NH₂/TaC(100), clean surface, intact molecule, surface coverage 0.78 nm^-2; rev-vdW-DF2; shortest bond from adsorbate N to surface Ta: 2.01 Å